Compound  Symmetry  Functional  Formation energy [eV/atom]
Hf3TiIn  Cmcm  MACE-MPA-0 (machine-learned potential)  -0.1
W3TeO12  R-3  r2SCAN meta-GGA  -2.0
HgP2  P43212  PET-MAD-S 1.6 (machine-learned potential)  0.0
Ti5NiGa4  P4/mmm  DFT (PBEsol)  -0.5